* CuNa₁₅Si₁₆O₁₆N₁₆ (P1, no. 1): r2SCAN self-trapping energy E_ST for electrons 0.74 eV, depth of the electron polaron state below the conduction band minimum 2.27 eV